Relaxed structures from a DFT study of O on N's site near the interface of SiO2 on Si3N4

They can include metastable forms and reference structures, such as a clean host or a free molecule. Learned potentials proposed many of the starting structures, and made any amorphous part.

A periodic cell (H11N80O76Si97, charge +1), relaxed in HSE06:
264
Lattice="11.3 0 0 0 11.3 0 0.0291 0.0511 25.4063" pbc="T T T"
Si 1.041 8.004 0.014
O 6.296 10.135 0.134
Si 6.854 8.616 0.248
Si 3.226 9.751 0.316
O 10.474 10.586 0.323
O 9.027 5.909 0.358
O 1.811 6.65 0.442
N 10.718 7.883 0.432
Si 9.639 2.26 0.669
O 11.113 2.938 0.841
O 4.984 5.886 0.809
N 4.167 8.355 0.823
N 1.676 9.334 0.886
Si 1.164 2.001 1.017
Si 6.16 4.795 1.109
N 3.805 11.158 1.089
Si 3.559 3.846 1.197
N 8.323 3.118 1.287
Si 5.532 10.92 1.288
Si 10.025 6.63 1.413
O 2.584 2.585 1.499
N 6.298 1.044 1.622
N 9.294 0.9 1.822
N 5.123 3.525 1.756
N 6.623 7.952 1.825
Si 10.637 11.142 1.878
N 11.247 5.531 1.969
Si 1.552 6.184 1.957
Si 7.801 1.615 2.076
N 0.703 0.898 2.202
N 2.743 4.977 2.195
N 7.146 5.294 2.433
Si 5.037 8.42 2.386
Si 1.32 9.227 2.588
Si 5.547 2.163 2.733
Si 8.072 3.906 2.809
N 5.223 10.059 2.794
N 9.171 7.118 2.894
N 10.997 9.796 2.856
Si 3.778 11.03 2.887
Si 7.415 6.933 2.961
H 10.286 9.083 2.972
N 1.494 7.573 3.076
N 7.11 2.556 3.41
Si 11.024 4.629 3.431
H 3.629 6.907 3.497
N 2.405 10.204 3.515
N 4.323 1.272 3.618
N 0.931 3.431 3.658
N 9.536 3.86 3.725
Si 2.443 4.246 3.741
N 4.419 7.5 3.697
Si 0.734 1.707 3.816
H 9.752 1.879 4.089
N 10.495 1.299 4.443
Si 9.681 6.714 4.532
N 2.454 5.668 4.639
N 11.191 5.995 4.621
N 6.845 7.383 4.576
Si 1.373 6.918 4.707
N 1.978 1.155 4.893
N 3.468 3.533 4.919
Si 3.542 1.873 5.09
N 8.459 5.553 5.096
Si 1.911 10.73 5.105
H 7.445 2.468 5.198
Si 5.263 7.211 5.162
Si 9.064 4.025 5.451
N 0.343 10.419 5.666
Si 10.302 0.315 5.773
N 9.288 7.772 5.84
Si 3.319 4.987 5.902
Si 7.806 6.845 5.916
N 8.093 2.716 5.952
N 4.875 5.667 6.002
N 1.893 7.677 6.19
N 3.084 10.141 6.237
N 8.94 10.681 6.259
H 10.885 5 6.37
H 5.561 10.678 6.408
N 5.083 8.279 6.548
N 10.2 4.311 6.65
N 4.188 1.543 6.666
Si 3.375 8.521 6.792
Si 9.312 9.084 6.884
Si 4.291 11.138 6.962
N 10.745 0.851 7.313
N 2.292 5.153 7.319
Si 5.799 5.269 7.418
N 7.012 6.55 7.381
Si 0.365 10.639 7.376
Si 7.489 2.491 7.542
N 6.08 3.543 7.633
Si 1.855 6.778 7.722
N 7.71 9.158 7.72
Si 7.994 10.894 7.732
Si 6.344 8.133 7.843
N 6.811 0.87 7.904
N 10.775 9.28 7.939
N 1.644 0.205 8.134
Si 4.697 2.547 8.077
Si 10.274 3.793 8.24
N 0.607 3.155 8.263
N 3.185 7.679 8.314
Si 0.549 1.493 8.407
N 8.947 2.715 8.497
Si 1.982 4.063 8.604
N 4.228 10.847 8.687
N 4.915 5.538 8.838
N 3.286 3.086 8.868
N 0.604 6.944 8.917
Si 5.679 0.369 9.226
N 8.891 11.157 9.172
Si 0.258 8.596 9.287
Si 4.317 7.011 9.435
Si 2.606 10.967 9.425
N 5.636 8.142 9.453
Si 9.423 1.453 9.568
N 10.242 4.858 9.582
H 5.296 4.98 9.593
N 5.111 1.857 9.696
N 1.706 9.543 9.856
N 11.101 1.264 9.962
N 1.742 4.843 10.134
H 9.405 4.814 10.142
Si 0.271 5.739 10.186
N 6.481 10.642 10.286
Si 3.579 2.294 10.402
N 2.421 0.992 10.658
Si 8.067 11.172 10.662
Si 5.888 9.131 10.835
N 10.921 8.669 10.881
N 8.452 1.569 10.961
N 3.891 6.49 11.033
H 8.816 7.022 11.022
Si 2.949 5.021 11.335
Si 0.662 0.856 11.362
Si 1.187 9.206 11.454
N 3.682 3.472 11.701
N 11.191 6.245 11.826
Si 9.986 7.522 11.755
O 7.07 8.732 11.912
N 4.496 9.158 11.911
N 8.721 10.754 12.22
Si 3.782 7.63 12.319
N 0.957 10.673 12.263
N 2.055 8.014 12.396
Si 9.09 1.168 12.473
N 10.795 1.588 12.589
O 2.251 5.412 12.764
Si 1.172 6.612 12.921
O 5.6 4.721 12.994
Si 7.458 9.929 12.986
N 6.106 11.051 13.024
Si 4.516 3.514 13.256
N 9.605 8.133 13.312
Si 4.63 10.233 13.304
H 10.178 8.943 13.523
O 3.278 11.106 13.506
O 8.042 1.648 13.643
O 5.396 2.219 13.587
N 4.652 7.052 13.778
Si 1.715 10.745 13.781
Si 6.52 1.141 13.935
Si 5.983 5.945 13.975
O 7.441 6.716 13.969
Si 0.102 1.873 14.136
O 1.117 3.117 14.248
O 0.857 6.881 14.504
Si 8.412 7.928 14.522
O 0.963 0.585 14.609
O 3.572 3.696 14.61
N 7.582 9.435 14.636
O 1.505 9.436 14.675
N 4.863 9.554 14.898
O 10.218 2.083 15.198
Si 4.518 7.935 15.259
Si 2.218 3.303 15.43
O 6.109 5.164 15.413
Si 1.532 8.029 15.446
O 6.422 0.534 15.454
Si 6.308 10.198 15.607
O 3.048 7.659 15.849
O 9.123 7.786 15.968
O 2.365 1.899 16.289
O 5.615 7.426 16.375
O 1.567 4.417 16.47
Si 10.212 2.001 16.799
O 10.514 5.821 16.832
Si 6.316 6.005 16.771
O 0.811 8.243 16.874
O 8.701 1.674 17.204
Si 9.304 6.808 17.232
O 6.191 9.982 17.227
O 0.03 0.959 17.312
O 7.833 6.111 17.33
Si 1.637 0.901 17.39
Si 0.228 4.694 17.376
O 10.618 3.384 17.483
O 1.934 10.585 17.507
O 5.519 5.234 17.926
Si 1.182 9.254 18.091
O 4.647 2.816 18.312
Si 7.942 1.832 18.604
Si 5.84 10.781 18.589
O 4.377 0.172 18.711
O 6.815 0.73 18.725
O 9.654 7.505 18.672
O 11.061 9.7 18.729
O 2.239 1.564 18.758
O 7.216 3.282 18.77
Si 5.729 3.915 18.805
O 0.583 5.095 18.896
Si 3.82 1.644 19.066
O 2.043 8.388 19.207
Si 9.959 8.843 19.549
O 9.029 1.492 19.739
O 8.536 9.556 19.797
O 6.009 9.848 19.912
O 5.427 4.456 20.319
O 3.713 6.508 20.335
Si 0.684 4.983 20.487
Si 2.401 7.492 20.515
O 3.953 2.138 20.622
O 1.865 3.874 20.722
Si 7.33 9.826 20.853
O 1.22 6.449 20.961
O 10.604 8.759 21.051
Si 4.743 5.614 21.174
Si 8.928 0.971 21.265
O 10.634 4.495 21.279
Si 3.04 3.119 21.474
O 7.633 11.297 21.512
O 10.21 0.066 21.635
O 2.824 8.466 21.74
O 5.759 6.454 22.042
O 7.184 8.673 21.988
O 8.899 2.395 22.052
Si 10.816 9.96 22.148
O 3.832 4.531 22.258
O 1.089 10.28 22.399
Si 9.988 3.529 22.457
O 2.562 2.244 22.704
Si 6.784 7.391 22.905
O 11.225 2.648 22.993
Si 2.164 9.232 22.997
O 8.073 6.488 23.28
O 10.107 9.447 23.497
Si 1.357 2.744 23.656
O 9.317 4.34 23.68
O 1.656 4.397 23.757
Si 3.181 4.942 23.843
O 1.289 8.158 23.835
O 3.694 6.455 24.016
O 3.225 9.845 24.066
Si 8.334 5.374 24.448
N 6.072 7.766 24.409
H 9.491 1.82 24.711
O 1.468 1.702 24.868
O 3.776 4.006 24.982
O 6.922 4.783 25.024
Si 9.937 9.267 25.089
Si 4.68 7.138 25.181
O 8.422 8.855 25.33

A periodic cell (H22N161O151Si194, charge +1), relaxed in HSE06:
528
Lattice="11.3 11.3 0 -11.3 11.3 0 0.0291 0.0511 25.4063" pbc="T T T"
Si 1.037 7.999 0.011
O -4.998 10.15 0.14
O 6.289 10.132 0.138
Si -4.444 8.627 0.244
Si 6.855 8.616 0.25
Si -8.085 9.731 0.311
Si 3.219 9.749 0.317
O -0.822 10.592 0.328
O 10.483 10.583 0.324
O -2.278 5.902 0.352
O 1.807 6.646 0.443
N -0.585 7.881 0.431
O -2.291 17.204 0.368
N 1.789 17.777 0.353
N -0.587 19.171 0.44
Si -1.668 2.248 0.665
Si -1.669 13.569 0.704
O -0.196 2.929 0.842
O 4.982 5.883 0.807
N -7.108 8.371 0.815
N 4.16 8.352 0.824
O 4.993 17.225 0.795
N 1.67 9.329 0.886
N 1.675 20.572 0.882
Si 1.157 1.996 1.017
O -0.218 14.261 0.953
N -7.521 11.147 1.089
N 3.795 11.156 1.092
Si 1.152 13.336 1.067
Si -5.144 16.087 1.108
Si 6.127 16.106 1.086
Si 3.549 3.846 1.198
N -2.981 3.107 1.282
Si -5.789 10.914 1.288
Si 5.522 10.918 1.288
N -3.006 14.411 1.304
Si 3.483 15.138 1.33
Si -1.285 6.626 1.405
Si -1.288 17.92 1.421
O 2.572 2.586 1.503
N -5.03 12.342 1.626
N 6.288 12.341 1.623
O 2.56 13.848 1.679
N 5.095 14.818 1.725
N -4.672 7.966 1.829
N 6.613 7.952 1.828
N -2.034 12.188 1.831
N 9.283 12.188 1.823
N -6.19 14.824 1.759
Si -0.681 11.141 1.886
Si 10.631 11.133 1.879
N -0.062 5.529 1.967
Si 1.541 6.183 1.957
N -0.095 16.815 2.013
Si 1.526 17.439 1.976
Si -3.525 12.904 2.084
Si 7.793 12.911 2.074
N 0.693 0.894 2.204
N 2.733 4.976 2.199
N 0.679 12.19 2.215
N 2.718 16.269 2.341
N -4.178 5.289 2.421
Si -6.266 8.418 2.378
Si 5.028 8.421 2.386
N -4.172 16.59 2.443
Si 1.308 9.226 2.587
Si 1.307 20.497 2.579
Si -5.778 13.457 2.737
Si 5.534 13.465 2.723
Si -3.244 3.907 2.792
N -6.094 10.057 2.801
N 5.212 10.059 2.798
Si -3.257 15.195 2.826
N -2.14 7.105 2.892
N -0.316 9.788 2.858
Si -7.543 11.018 2.883
Si 3.768 11.034 2.891
N -2.148 18.423 2.9
N -0.312 21.083 2.854
Si -3.899 6.927 2.951
H -1.023 9.069 2.963
Si -3.9 18.23 2.964
H -1.027 20.372 2.952
N 1.483 7.571 3.077
N 1.476 18.849 3.082
Si -0.29 4.627 3.426
N -4.219 13.844 3.425
N 7.095 13.861 3.403
H 3.613 6.912 3.493
N -8.917 10.19 3.511
N 2.397 10.2 3.518
Si -0.314 15.922 3.467
H 3.629 18.185 3.474
N -7.003 12.566 3.618
N 4.324 12.575 3.634
N 0.916 3.428 3.659
N -1.782 3.861 3.718
Si 2.429 4.242 3.741
N -6.892 7.488 3.689
N 4.405 7.499 3.696
N 0.881 14.727 3.742
Si 0.719 1.704 3.815
Si 0.714 12.996 3.831
N -1.801 15.148 3.751
Si 2.385 15.541 3.851
H -1.566 1.867 4.082
H -1.559 13.191 4.113
N -0.82 1.297 4.445
N -0.829 12.582 4.446
Si -1.633 6.709 4.529
Si -1.642 18.021 4.536
N 2.439 5.664 4.641
N -0.122 5.991 4.621
N -4.469 7.375 4.575
N 6.826 7.388 4.579
N -0.137 17.3 4.647
Si 1.359 6.914 4.705
N 2.417 16.968 4.732
Si 1.347 18.221 4.729
N 3.451 3.528 4.921
N -9.341 12.448 4.895
N 1.97 12.446 4.901
N 3.437 14.827 4.994
N -2.852 5.549 5.101
Si -9.407 10.722 5.098
Si 1.9 10.723 5.107
Si -7.777 13.167 5.088
Si 3.533 13.165 5.108
N -2.865 16.859 5.105
Si -6.052 7.205 5.158
Si 5.246 7.209 5.162
H -3.87 13.76 5.205
H 7.424 13.768 5.197
Si -2.251 4.018 5.444
Si -2.267 15.329 5.468
N 0.332 10.414 5.671
N 0.326 21.714 5.669
N -2.025 7.771 5.838
Si -1.013 11.607 5.778
Si 10.288 11.613 5.775
N -2.035 19.078 5.846
Si 3.304 4.981 5.902
Si -3.506 6.842 5.914
Si -3.514 18.151 5.921
N 4.861 5.664 6.004
N -3.227 14.013 5.964
N 8.074 14.013 5.951
Si 3.313 16.291 5.961
N 4.873 16.964 6.016
N 1.88 7.672 6.192
N -8.228 10.143 6.233
N 3.071 10.136 6.245
N 1.862 18.997 6.214
N -2.374 10.676 6.266
N 8.924 10.682 6.266
H -0.422 4.98 6.358
H -5.751 10.679 6.411
H 5.553 10.664 6.421
H -0.465 16.33 6.386
N -6.232 8.275 6.548
N -1.108 4.293 6.641
N 5.067 8.274 6.553
N -7.128 12.843 6.668
N 4.182 12.829 6.682
N -1.134 15.626 6.669
Si -7.941 8.524 6.795
Si 3.36 8.515 6.794
Si -2.001 9.079 6.885
Si -2.005 20.386 6.89
Si -7.023 11.138 6.961
Si 4.282 11.126 6.972
N -0.567 0.849 7.314
N 2.278 5.149 7.321
N -0.568 12.148 7.316
N -4.292 6.55 7.386
Si 0.355 10.638 7.379
N 2.288 16.469 7.372
Si -5.517 16.569 7.421
Si 5.798 16.568 7.426
N -4.306 17.851 7.388
Si 0.352 21.935 7.376
Si 7.475 13.787 7.542
Si -3.827 13.789 7.551
N -5.235 14.843 7.64
N 6.069 14.839 7.642
Si 1.841 6.773 7.722
N -3.602 9.157 7.726
N 7.693 9.16 7.728
Si -3.317 10.892 7.738
Si 7.979 10.894 7.739
Si 1.838 18.092 7.743
Si -4.968 8.131 7.842
Si 6.328 8.133 7.848
N -0.536 9.278 7.941
N -4.502 12.168 7.907
N 6.798 12.169 7.911
N -0.542 20.58 7.946
N -9.668 11.502 8.135
N 1.633 11.507 8.139
Si -6.618 13.846 8.077
Si 4.683 13.844 8.085
Si -1.038 3.788 8.236
N 0.595 3.151 8.266
N 3.17 7.674 8.317
N 0.589 14.457 8.268
Si -1.044 15.097 8.252
N 3.174 18.991 8.323
Si 0.536 1.489 8.408
Si 0.534 12.794 8.409
N -2.366 2.711 8.497
N -2.369 14.014 8.505
Si 1.968 4.06 8.606
Si 1.962 15.362 8.628
N -7.086 10.847 8.687
N 4.216 10.841 8.697
N 4.899 5.537 8.842
N 4.913 16.84 8.844
N 0.592 6.941 8.918
N -8.027 14.385 8.871
N 3.27 14.384 8.876
N 0.589 18.248 8.939
N -2.421 11.159 9.178
N 8.878 11.156 9.178
Si -5.635 11.668 9.225
Si 5.666 11.667 9.232
Si 0.25 8.594 9.287
Si 0.239 19.901 9.297
Si 4.303 7.01 9.439
Si -8.707 10.966 9.426
Si 2.594 10.967 9.429
Si 4.307 18.313 9.434
N -5.674 8.143 9.454
N 5.62 8.142 9.459
N -1.069 4.855 9.577
Si -1.888 12.754 9.574
Si 9.411 12.752 9.572
N -1.075 16.158 9.596
H -6.02 16.278 9.595
H 5.285 16.282 9.603
N -6.202 13.157 9.697
N 5.097 13.155 9.704
N 1.698 9.541 9.857
N 1.69 20.847 9.86
N -0.21 1.261 9.963
N -0.21 12.564 9.966
H -1.913 4.824 10.128
N 1.729 4.84 10.137
Si 0.258 5.737 10.186
H -1.913 16.116 10.155
N 1.715 16.131 10.159
Si 0.253 17.04 10.202
N -4.831 10.647 10.287
N 6.47 10.641 10.292
Si -7.732 13.593 10.405
Si 3.565 13.592 10.409
Si -3.246 11.177 10.667
Si 8.055 11.172 10.668
N -8.89 12.292 10.658
N 2.409 12.29 10.663
Si -5.423 9.135 10.833
Si 5.875 9.13 10.841
N -0.387 8.669 10.878
N -0.395 19.976 10.891
N 3.879 6.488 11.036
H -2.495 7.029 11.03
N -2.857 12.873 10.968
N 8.443 12.868 10.967
N 3.871 17.79 11.026
H -2.496 18.327 11.031
Si 2.937 5.019 11.337
Si 2.933 16.32 11.344
Si 0.653 0.854 11.363
Si 0.652 12.155 11.366
Si 1.178 9.205 11.454
Si 1.175 20.508 11.459
N -7.625 14.772 11.704
N 3.667 14.771 11.705
N -0.121 6.244 11.825
Si -1.32 7.527 11.756
N -0.124 17.55 11.838
Si -1.327 18.828 11.765
O -4.24 8.741 11.908
O 7.056 8.732 11.918
N -6.817 9.165 11.904
N 4.483 9.158 11.915
N -2.587 10.756 12.221
N 8.709 10.752 12.225
Si -7.529 7.634 12.309
Si 3.771 7.629 12.322
N -10.347 10.674 12.267
N 0.947 10.669 12.265
N 2.044 8.011 12.394
N 2.045 19.316 12.395
Si -2.215 12.469 12.479
Si 9.083 12.465 12.479
N -0.513 1.585 12.587
N -0.511 12.89 12.592
O 2.238 5.41 12.765
O 2.243 16.719 12.774
Si 1.16 6.61 12.922
O 5.597 16.032 12.937
Si 1.162 17.916 12.929
Si -3.852 9.934 12.986
Si 7.446 9.928 12.994
N -5.203 11.056 13.022
N 6.095 11.052 13.027
O -5.701 16.023 12.991
Si 4.522 14.826 13.248
N -1.681 8.151 13.311
Si -6.677 10.234 13.303
Si 4.619 10.234 13.308
Si -6.787 14.818 13.258
N -1.71 19.443 13.318
H -1.115 8.969 13.51
O -8.026 11.112 13.507
O 3.267 11.109 13.506
H -1.134 20.25 13.53
O -5.907 13.523 13.593
O 5.406 13.532 13.578
N -6.641 7.052 13.748
O -3.263 12.945 13.652
O 8.039 12.939 13.653
N 4.645 7.05 13.778
Si -9.587 10.744 13.785
Si 1.705 10.743 13.784
Si -5.292 5.959 13.908
O -3.844 6.746 13.882
Si -4.787 12.44 13.941
Si 6.512 12.442 13.94
Si -5.322 17.245 13.977
O -3.866 18.019 13.973
Si 0.105 1.871 14.129
Si 0.108 13.181 14.136
O 1.141 3.098 14.222
O 1.149 14.405 14.224
O 0.849 6.877 14.505
Si -2.885 7.934 14.505
O 0.843 18.189 14.507
Si -2.897 19.232 14.533
O 3.573 3.711 14.613
N -3.719 9.438 14.633
N 7.568 9.436 14.646
O -10.35 11.877 14.611
O 0.944 11.877 14.61
O 3.588 15.013 14.606
O 1.504 9.428 14.672
O 1.513 20.733 14.676
N -6.439 9.546 14.89
N 4.85 9.551 14.898
O -1.07 2.106 15.192
Si -6.777 7.92 15.236
O -1.066 13.423 15.2
O -5.101 5.164 15.319
Si 4.511 7.931 15.26
Si 2.22 3.291 15.424
Si 1.526 8.025 15.449
Si 2.233 14.603 15.425
O -5.195 16.461 15.412
Si 1.536 19.327 15.45
O -4.889 11.827 15.456
O 6.402 11.835 15.457
Si -4.998 10.189 15.611
Si 6.289 10.199 15.618
O 3.042 7.648 15.848
O 3.054 18.94 15.824
O -2.197 7.759 15.955
O -2.173 19.084 15.969
O -5.668 7.401 16.328
O -8.903 13.184 16.269
O 2.379 13.193 16.269
O 5.613 7.421 16.371
O 1.527 4.377 16.466
O 1.566 15.711 16.457
Si -4.976 5.97 16.709
Si -1.081 1.973 16.791
O -0.806 5.807 16.838
Si -1.068 13.311 16.802
O -0.782 17.108 16.827
Si -4.98 17.303 16.77
O 0.808 8.241 16.875
O 0.826 19.544 16.878
Si -2.017 6.798 17.235
O -5.115 9.971 17.229
O 6.156 9.978 17.232
O 8.734 12.84 17.177
O -2.583 12.982 17.193
Si -1.985 18.1 17.231
O 0.066 0.963 17.292
O -3.487 6.101 17.34
O 0.047 12.255 17.289
O -3.462 17.408 17.321
Si 0.192 4.665 17.38
Si -9.632 12.194 17.379
Si 1.657 12.203 17.386
Si 0.243 15.994 17.392
O -0.737 3.366 17.494
O -9.345 10.58 17.501
O 1.943 10.579 17.495
O -0.663 14.68 17.509
O 5.464 16.423 17.738
O -5.773 16.535 17.929
Si 1.19 9.255 18.088
Si 1.208 20.548 18.101
O -6.639 14.119 18.316
O 4.669 14.092 18.382
Si -5.444 10.781 18.594
Si 5.82 10.77 18.608
Si -3.34 13.135 18.596
Si 7.956 13.083 18.558
O 7.263 14.545 18.599
O -1.656 7.515 18.661
O -0.229 9.699 18.729
O -6.907 11.476 18.715
O -4.468 12.031 18.698
O 6.824 11.995 18.733
O -9.042 12.87 18.745
O 2.246 12.863 18.747
Si 5.788 15.209 18.735
O -1.636 18.8 18.665
O -0.22 20.991 18.735
O 4.367 11.461 18.756
O -4.071 14.583 18.766
Si -5.556 15.217 18.809
O 0.568 5.067 18.893
O 0.602 16.413 18.897
Si -7.465 12.945 19.068
Si 3.813 12.94 19.134
O 2.052 8.384 19.202
O 2.084 19.703 19.198
Si -1.34 8.85 19.546
Si -1.328 20.134 19.549
O -2.252 12.8 19.728
O 9.03 12.786 19.723
O 8.543 9.543 19.786
O -2.751 9.584 19.787
O 6.012 9.817 19.914
O -5.27 9.867 19.924
O 5.729 15.929 20.172
O 3.829 17.874 20.22
O 3.714 6.498 20.33
O -5.86 15.757 20.323
Si 0.678 4.974 20.485
Si 2.404 7.486 20.509
Si 0.738 16.275 20.496
Si 2.495 18.775 20.483
O -7.343 13.442 20.625
O 1.865 3.87 20.721
O 3.912 13.403 20.677
O 1.835 15.112 20.726
Si 7.339 9.813 20.846
O 1.218 6.443 20.944
Si -3.945 9.852 20.862
O 1.308 17.743 20.932
O -0.697 8.755 21.048
Si 4.83 16.914 21.082
O -0.703 20.045 21.056
Si 4.747 5.612 21.174
Si 8.932 12.262 21.247
O -0.667 4.49 21.281
Si -2.34 12.294 21.261
O -0.651 15.845 21.279
Si 3.039 3.118 21.476
O -3.648 11.334 21.505
O 7.64 11.285 21.501
Si 3.127 14.541 21.511
O -1.075 11.365 21.625
O 10.214 11.357 21.622
O 2.828 8.449 21.741
O 2.858 19.768 21.723
O -5.512 6.53 21.98
O 5.755 6.457 22.046
O -4.056 8.717 22.009
O 7.196 8.666 21.989
O -2.347 13.714 22.044
O 8.904 13.682 22.041
O 3.988 15.84 21.96
Si -0.478 9.96 22.143
Si -0.478 21.251 22.144
O 3.833 4.529 22.257
O 1.097 10.268 22.39
O 1.097 21.569 22.38
Si -1.321 3.523 22.456
Si -1.257 14.856 22.455
O -8.74 13.543 22.704
O 2.653 13.763 22.819
Si -4.504 7.405 22.876
Si 6.787 7.389 22.907
O -0.079 2.649 22.996
Si -9.129 9.21 22.972
Si 2.167 9.223 22.994
O -0.019 13.988 22.994
O -3.218 6.493 23.277
O -3.23 17.782 23.285
O -1.182 9.453 23.499
O -1.191 20.752 23.5
Si 1.353 2.744 23.654
O -1.995 4.33 23.678
Si 1.4 14.244 23.684
O -1.973 15.64 23.683
O 1.653 4.398 23.752
Si 3.179 4.942 23.842
O 1.292 8.149 23.834
O 1.444 15.921 23.756
O 1.26 19.453 23.801
O 3.694 6.454 24.017
O 3.665 17.848 24.014
O -8.094 9.833 24.065
O 3.224 9.836 24.068
Si -2.979 5.374 24.437
N -5.2 7.786 24.393
N 6.073 7.766 24.411
Si -2.963 16.662 24.447
Si 2.531 16.806 24.59
H -1.765 13.147 24.735
H 9.489 13.103 24.709
O 1.466 1.704 24.868
O 1.489 13.193 24.913
O 3.767 4.004 24.983
O -4.382 4.773 25.022
O -4.381 16.074 25.024
Si -6.604 7.166 25.139
Si -1.36 9.274 25.09
Si -1.355 20.561 25.091
Si 4.681 7.137 25.181
O 3.348 15.541 25.19
O -2.871 8.875 25.35
O 8.424 8.865 25.338
Si 1.069 19.295 25.393
